DFT results

* rhombohedral GeS (space group No. 160): DFT-PBEsol crystal density 4.49 g/cm3; vs observed: GeS (amorphous): density = 3.31 g/cm³ (red-brown form, specific gravity)